Simulation summary

According to BEEF-vdW, the (11-20) face of Ni2AuSn4 (R-3m) (4.2 Å film) (remark: doubtful) has a density of electronic states g(E) within roughly 0.2 eV on either side of the Fermi level of 0.570 states/eV per atom. According to PET-OMAD-S (machine-learned potential), Pd(Te)[0] (4-fold site) in Pd3Te8 (R-3) (33-atom cell, Pd-rich) has an E_form of 0.26 eV. At the TASK level, Ga2SeS (Pm) shows a directionally averaged hole effective mass (harmonic mean) of 0.492 mₑ. At the DFT (r2SCAN) level, the (11-20) face of CaIn2 (P63/mmc) (7.3 Å film) (remark: doubtful: the cells may differ in a second way, such as a distortion that only some of them made, so their differences needn't come from the stated change) shows an electron work function of 3.87 eV. At the r2SCAN+SOC level, Na(Sr) in Sr2Rh3Sn (R-3m) (1 in 8) shows a density of electronic states g(E) within roughly 0.4 eV on either side of the Fermi level of 0.619 states/eV per atom. At the HISS level, Ni(Al) (next to 9 Al and 3 Mo) in MoAl5 (R-3c) (1 in 40) shows a density of electronic states g(E) within roughly 0.4 eV on either side of the Fermi level of 0.134 states/eV per atom. At the DFT (r2SCAN) level, the (010) face of AuGaS2 (Cc) (12.6 Å film) shows an E_vac − E_CBM of 3.90 eV. According to HSEsol, the (110) face of CsKPdH2 (I4mm) (6.0 Å film) has an ionization energy of 3.26 eV. At the mBEEF level, Te(S) in PdAsS (P213) (1 in 8) shows a density of electronic states g(E) within roughly 0.4 eV on either side of the Fermi level of 0.408 states/eV per atom. At the hybrid DFT (HSE06) level, BeCd4Se4S (I-4) (remark: doubtful: it includes the strain energy of another functional's geometry) shows a ΔH_mix relative to BeCd4Se5 (I-4) and BeCd4S5 (I-4) of 3.845 meV atom⁻¹. According to SevenNet-l3i5 (machine-learned potential), HfNbTi2O8 (Cmmm) (remark: without LO-TO splitting) has a highest-frequency Γ mode without LO–TO splitting of 677 1/cm. According to DFT (r2SCAN), Ag3PO4 (P-1) has a cell length a of 4.943 Å, a b-axis lattice constant of 5.573 Å and a c-axis lattice parameter of 9.321 Å.